## an O vacancy with added H near the interface of amorphous HfO2 on amorphous In2O3, 0.6 Å into the amorphous In2O3 from interface 1
HSE06 results
remark: one site in one model; shallow levels aren't counted; the passivant doesn't stay bonded at the defect; includes a wider rearrangement of the stack
stable charge across the gap of amorphous In2O3: 3 e